{"compound": "SrYCuS3", "space_group": "No. 62", "method": "DFT (r2SCAN)", "rigidity modulus [GPa]": 34, "Young's modulus [GPa]": 86}